| crystal | symmetry | case | theory | remark | result |
|---|---|---|---|---|---|
| free-standing (100) slab of monoclinic (P21/c) Hf0.5Zr0.5O2 with 5 cation layers | - | Hf and Zr in alternate planes, bare | r2SCAN+rVV10 | not checked against measurements; the k-mesh can miss a band edge | ionisation energy on the higher-vacuum-level side 7.48 eV; ionization energy of the surface with the lower vacuum level 7.24 eV; χ (face with higher E_vac) 3.45 eV; electron affinity (EA) on the lower-vacuum-level side 3.22 eV; theoretical band gap E_g (counting any surface states) 4.02 eV |
| Lu:ZrO2 in the antipolar Pbca phase, 18.8 cation% Lu, with compensating V_O on 4.69% of O sites | - | stress-free, one quasi-random Zr26Lu6O61 cell | r2SCAN+rVV10 | not checked against measurements; a more distorted form of the stress-free antipolar phase is lower | pseudocubic lattice parameter, shortest axis 5.107 Å; intermediate pseudo-cubic cell parameter 5.122 Å; max(a_pc, b_pc, c_pc) 5.240 Å |
| monoclinic HfO2 | P21/c, monoclinic | Va_O-F_O associate, charge 0, spin 1/2, on the O site with 4 Hf at a mean 2.20 Å and the O site with 3 Hf at a mean 2.08 Å, about C1 symmetry, nucleus: Hf with 6 O at 2.03 to 2.28 Å, 3.28 Å from the atom with the most spin | DD-PBE0 on HSE06 geometries | - | spin density integrated over the atom's Voronoi cell 0.071 electrons |
| SiGe (F-43m) with Ga on 0.926% of the Ge sites (2.2×10²⁰ cm⁻³) | - | ordered alloy, periodic array of neutral dopants, at the undoped r2SCAN lattice | DFT-r2SCAN | not checked against measurements | SOC-induced change in E_VBM − E_F (undoped host, rigid-band approximation, same hole concentration) 0.051 eV |
| the asymmetric 61° grain boundary (-7 -1 2)/(-5 3 2) in MnP-type RhSi | - | - | DFT-r2SCAN | a lower structure may exist | excess volume per unit area 0.18 Å; min. Si-Si interatomic distance, d_min 2.49 Å; minimum Si-Rh internuclear distance 2.29 Å; min. Rh-Rh interatomic distance, d_min 2.72 Å |
| clean Mo(110) surface | - | C atom (in CH3N; bonded to 3 H and N) of the adsorbed product of the step NMe2* → NMe* + CH3* (earlier: NMe2 is adsorbed alone), coverage 0.89 per nm² | PBEsol ΔSCF on r2SCAN+rVV10 geometries | its lab check passed, but had no case like this; the product may have lower forms | C 1s core-electron binding energy (CEBE) from E_F on a scale anchored to one measured line 285.21 eV |
| bare (001) surface of C54-TiSi2 | - | C atom (bonded to H, O and 2 C) of intact adsorbed iPrOH, coverage 0.64 per nm² | RPBE ΔSCF on r2SCAN+rVV10 geometries | its lab check passed, but had no case like this; the thin slab distorts; the surface is metastable, as it has a lower form | C 1s core-electron binding energy (CEBE) from E_F on a scale anchored to one measured line 287.46 eV |
| vapor-phase AlH(PH3) splitting into neutral AlH and PH3 fragments | - | - | B2GP-PLYP-D3(BJ)//ωB97X-D3(BJ) | not checked against measurements | BDE at 0 K 0.25 eV |
| Si-doped SrTiO3 perovskite (1 Si replacing Ti per 4 f.u.) | - | stress-free, space group P4/m, pseudocubic axes a ≤ b ≤ c, single domain at 0 K and fixed strain | DFT (LDA) | the same calculation in r2SCAN+rVV10 missed its lab check; omits the quantum motion that keeps real SrTiO3 non-polar | b-axis large-signal dielectric constant κ for a ±1 MV/cm field swing 85.2; field-induced polarization along b at 1 MV/cm 7.45 μC/cm²; volumetric capacitive energy density at 1 MV cm⁻¹ along b 3.57 J/cm³ |
| an O vacancy near the interface of amorphous Al2O3 on β-Ga2O3(-201) | - | 1.9 Å into the amorphous Al2O3 from interface 2, at a site bonded to 3 Al | DFT-HSE06 | one site in one model; this method missed its lab check | Fermi contact coupling of 27Al at the atom carrying the most spin, charge state +1 608.3 MHz |
| bare Cu(111) surface | - | ordered monolayer of the thiol C10H5F17S (R-SH → RS* + ½ H2, R = 1H,1H,2H,2H-perfluorodecyl), 3.04 molecules per nm², 1 per cell | BEEF-vdW on rev-vdW-DF2 geometries | this kind of calculation missed its lab check; without the metal adatoms that real thiolates bind; such changes were mostly too negative | work function shift relative to the uncoated surface 0.21 eV |
| hydroxylated (010) face of beta-Ga2O3, bearing 5.8 terminal and 5.8 bridging OH per square nanometer, onto which 4.4 HF per square nanometer have been adsorbed | - | removal of one surface atom as H2O(g), 1.37 nm² cell | r2SCAN+rVV10 | not checked against measurements; an upper bound | ΔE_removal at the most favorable site found, with any ligands drawn from the surface 0.96 eV |
| few-layer MoS2 (5 layers, stacked AbA CaC AbA CaC AbA) | - | sites lettered from the bottom, anions in capitals | HSE06 on r2SCAN+rVV10 geometries | not checked against measurements | valence-band maximum (VBM) at Γ vs. vacuum above the slab -5.775 eV; fraction of the VBM state localized on layer 1 from the bottom 5 %; fraction of the VBM state localized on layer 2 from the bottom 25 %; fraction of the VBM state localized on layer 3 from the bottom 40 %; fraction of the VBM state localized on layer 4 from the bottom 25 %; fraction of the VBM state localized on layer 5 from the bottom 5 % |
| acetylacetone (enol) adsorbed on fluorinated bixbyite Y2O3(111), with 3.1 bridging F per nm² | - | coverage 0.52 per nm², intact | r2SCAN+rVV10 | at best metastable, as a reacted form is lower in r2SCAN+rVV10 | adsorbate charge state from Bader charge analysis (net charge, electron gain negative) -0.29 e; E_vac(after adsorption) − E_vac(before adsorption) 0.02 eV |
| elementary step RuCl2(CO)* + * → RuCl2* + CO* on Ru(0001) | - | - | harmonic transition-state theory on optB88-vdW//rev-vdW-DF2 | the same calculation in rev-vdW-DF2 missed its lab check on barriers | log10 of the forward rate coefficient in s⁻¹ at 200 °C 11.7; log10 of the forward rate coefficient in s⁻¹ at 300 °C 11.9; log10 of the forward rate coefficient in s⁻¹ at 400 °C 12.1; log10 of the reverse rate constant in s⁻¹ at 300 °C, per site at unit coverages 7.6 |
| gas-phase dissociation YCp2 → YCp + Cp | - | - | B2GP-PLYP-D3(BJ)//ωB97X-D3(BJ) | not checked against measurements; a ground state's spin is unsure | BDE at 0 K 4.26 eV |
| strained Ge(001)-2x1:H (−3.0% in-plane, negative for compression) | - | reaction H* + H* → H2(g) (recombinative desorption) at neighbouring atoms of two dimers in one row (Ge-H and Ge-H), 2.41 nm² cell | transition-state theory on HSE06-D3(BJ)//r2SCAN+rVV10 | r2SCAN+rVV10 missed its lab check on barriers | log10 of k in 1/s for the activated step at a temperature of 300 °C -0.3; log10 of k in 1/s for the activated step at a temperature of 400 °C 1.9; log10 of k in 1/s for the activated step at a temperature of 500 °C 3.6 |
| 5-fold site on the GaF3(01-12) surface | - | reaction Ga(hfac)* + 2 F* → Ga vacancy + GaF2(hfac)(g) at a top Ga atom (originally bonded to 5 F), 2.01 nm² cell | r2SCAN+rVV10 | not checked against measurements | E_des(etch product) 4.95 eV |
| Hf0.5Zr0.5O2 (polar orthorhombic, Pca2_1) co-doped with Al on 6.25% and Ce on 3.12% of cation sites, with charge-compensating vacancies on 1.56% of the O sublattice | - | stress-free, one quasi-random Zr15Hf14Al2CeO63 cell, single domain, axis 1 the long one and 3 along the polarization as counted from fluorite | r2SCAN+rVV10 | not checked against measurements | d33 -3.3 pm/V; d31 -2.4 pm/V; d32 -2.4 pm/V; d15 -3.1 pm/V; d24 8.4 pm/V; effective thin-film piezoelectric constant d33,f, clamped in plane, along c -4.72 pm/V |
| quartz-type GeO2 | - | Y_Ge | DD-RSH-CAM | this method missed its lab check on levels | PL FWHM (300 K, electron capture, initial charge 0) 0.86 eV |
| α-quartz SiO2 | P3221, trigonal | Cu_i, charge 0, spin 1/2, about C2 symmetry, nucleus: O with 2 Si at 1.60 to 1.64 Å, 3.56 Å from the atom with the most spin, mean of 2 alike | r2SCAN on HSE06 geometries | this charge is never the stable one | ¹⁷O nuclear quadrupole coupling e²Qq/h -5.21 MHz; spin density integrated over the atom's Voronoi cell 0.011 electrons |
| (100)-oriented Si0.5Ge0.5 with every surface dimer passivated as Si–OH and Ge–H, on alternate sides of the dimer row | - | etch step (*Ge)(*GeH)(*Si)Si(OH) + HF(g) + H2O(g) → (*Ge)(*GeH)(*Si)SiF + H2O(g) + H2O(g) (HF replacing OH, with H2O as the proton's relay), at the Si that starts bonded to O at 1.66, Si at 2.36, Ge at 2.40 and Ge at 2.47 Å, whose 1.66 Å bond breaks, 1.22 nm² cell | HSE06-D3(BJ)//r2SCAN+rVV10 with a CCSD(T) cluster correction | r2SCAN+rVV10 missed its lab check on barriers; one random arrangement of the alloy; the saddle covers only part of the step | intrinsic activation barrier (referenced to the adsorbed reactants) 0.67 eV; transition-state energy relative to the separated reactants -0.45 eV; backward barrier from the surface-bound products 0.64 eV; ΔE_overall (maximum of later-state minus earlier-state energy, incl. desorption) 0.74 eV |
| rs-ZnO with 4.17 cation% Li and 4.17 cation% In | - | stress-free, one quasi-random Zn44Li2In2O48 cell | DFT (LDA) | the same calculation in r2SCAN+rVV10 missed its lab check | ΔE relative to wurtzite 177.4 meV per formula unit |
| perovskite SrTiO3 with 1 Mg for Ti and 2 Ta for Ti in 4 formula units | - | lowest arrangement found, stress-free, space group P-1, pseudocubic axes a ≤ b ≤ c, single domain at 0 K and fixed strain | DFT (LDA) | the same calculation in r2SCAN+rVV10 missed its lab check; omits the quantum motion that keeps real SrTiO3 non-polar | b-axis large-signal dielectric constant κ for a ±1 MV/cm field swing 94.9; field-induced polarization along b at 1 MV/cm 8.32 μC/cm²; volumetric capacitive energy density at 1 MV cm⁻¹ along b 3.51 J/cm³ |